First-principles data

r2SCAN meta-GGA run on CuAu-I ordered In0.5Ga0.5As [P-4m2, #115], H–C complex (H(i)–C(As)), alloy with ordered site occupancies, energetically preferred defect structure taken separately for each charge (remark: not checked against measurements) finished: lowest eigenvalue of the elastic dipole tensor in charge state 0 (positive for lattice expansion) = -7.3 eV, intermediate principal elastic dipole component, charge 0 (sign convention: positive = expansive) = -6.4 eV, maximum eigenvalue of the elastic dipole tensor P_ij for q = 0 (positive = expansive) = 0.9 eV
transition-state theory on rev-vdW-DF2//r2SCAN+rVV10 (no better than guessing on published processes) run on clean W(110) vs. amorphous SiO2 with 4.1 OH/nm², initial uptake of MoOCl4 after the inhibitor butanal (100 Pa; a layer with a one-molecule gap in each cell wherever it stays), P_prec = 10 Pa (remark: this method missed its lab check on sticking probabilities; first steps on ideal surfaces, not a film's selectivity; one patch of a glass that a learned potential made; the slab has a lower form; this approach missed its lab check on selectivity; uptake on W(110) may be too high) finished: decadic logarithm of the uptake rate ratio r(W(110))/r(SiO2) at 250 °C = 2.3, decadic logarithm of the uptake rate ratio r(W(110))/r(SiO2) at 400 °C = 2.9, decadic logarithm of the uptake rate ratio r(W(110))/r(SiO2) at 550 °C = 3.2
r2SCAN+rVV10 run on clean (0001)-oriented α-Al2O3 surface, surface O atom (bonded to Al, and to Mo of the adsorbate; 0.7 Å above the adsorbate-free surface's top heavy atom) beside intact adsorbed MoF6, at a coverage of 0.73/nm² (remark: partly dissociated, with a bond stretched by over 18%; at best metastable, as a reacted form is lower; a bond of the surface opens) finished: d(O–Al) = 1.92 angstrom, d(O–Mo_ads) = 1.84 angstrom
r2SCAN-D4//ωB97X-D3(BJ) run on electron-induced dipolar dissociation of gaseous SO(OH) into SO⁺ and OH⁻ (remark: not checked against measurements) finished: thermochemical threshold at 0 K = 11.78 eV
r2SCAN meta-GGA run on O vacancy with added 2 H near the interface of HfO2 on Si(001), 0.3 Å into the amorphous HfO2 from interface 1, the upper (001) face of Si against HfO2 (remark: one site in one model; one charge is only metastable; the passivant doesn't stay bonded at the defect; its depth differs with its charge; the same calculation in HSE06 missed its lab check) finished: Fermi energy relative to the Si VBM at which charge states +4 and +3 are equally stable = -0.16 eV, Fermi energy relative to the Si VBM at which charge states +4 and +2 are equally stable = -0.37 eV, Fermi energy relative to the Si VBM at which charge states +3 and +2 are equally stable = -0.59 eV, Fermi energy relative to the Si VBM at which charge states +2 and +1 are equally stable = 1.81 eV
PBE0-D3(BJ) run on gaseous ZnCl2(CO) finished: Zn-Cl internuclear separation (center-ligand) = 2.092 angstrom, Zn-C internuclear separation (center-ligand) = 2.486 angstrom, IAO partial charge of the central Zn atom = 1.35 e, atoms-in-molecules (AIM) charge of the central Zn atom = 1.12 e
r2SCAN + a Boltzmann size-effect model run on AlB2-type scandium diboride, (10-11) single crystal, transport along [-12-10], fully diffuse surface scattering (p = 0) (remark: not checked against measurements; its bulk resistivity comes from a calculation that missed its lab check) finished: thin-film resistivity at 295 K and 5 nm thickness = 17.5 uOhm cm, thin-film resistivity at 295 K and 10 nm thickness = 13.0 uOhm cm, thin-film resistivity at 295 K and 20 nm thickness = 10.5 uOhm cm
ωB97M-V//r2SCAN+rVV10 run on α-AlF3(01-12) at its fivefold site, ligand transfer F* + SiCl4 → Cl* + SiFCl3, which hands Cl to a top Al atom (originally bonded to 5 F), 1.92 nm² cell (remark: r2SCAN+rVV10 missed its lab check on barriers) finished: ΔE‡ relative to the adsorbed state = 0.26 eV, transition state energy with respect to the separated reactants = -0.41 eV, reverse barrier from the adsorbed products = 0.23 eV
RPBE ΔSCF on r2SCAN+rVV10 geometries run on bare NiAl(110), surface Ni atom (bonded to 6 Al and 3 Ni, and to S of the adsorbate; 0.1 Å below the adsorbate-free surface's top heavy atom; one of 2 alike) beside adsorbed atomic S, coverage 1.08 per nm² (remark: its lab check passed, but had no case like this) finished: Ni 2p3/2 XPS peak position on a Fermi-referenced binding-energy scale calibrated with one measured line = 852.57 eV, nickel 2p3/2 core-electron binding energy shift (ΔCEBE) from the same level in the substrate = -0.31 eV
CCSD(T)//ωB97X-D3(BJ) run on the gas-phase dissociation CFBr3 → CFBr2 + Br (remark: not checked against measurements) finished: BDE(0 K) = 2.50 eV
r2SCAN on HSE06 geometries run on alpha-quartz silicon dioxide [P3221, #154], vacancy–P complex (V(Si)–P(Si)), charge 0, spin 1/2, about C1 symmetry, nucleus: Si with 4 O at 1.61 to 1.62 Å, 3.11 Å from the atom with the most spin (remark: the isotropic part lacks core polarization) finished: ²⁹Si isotropic hyperfine coupling constant = 0.05 MHz, ²⁹Si anisotropic hyperfine parameter b (with A∥ = a + 2b) = -0.41 MHz
optB88-vdW//rev-vdW-DF2 run on CH2CH(ads) → C2H2(ads) + H(ads) on Al3Sc(111) with mixed Al/Sc termination (remark: the same calculation in rev-vdW-DF2 missed its lab check) finished: E_TS − E_IS, with the adsorbed reactant as initial state = 0.46 eV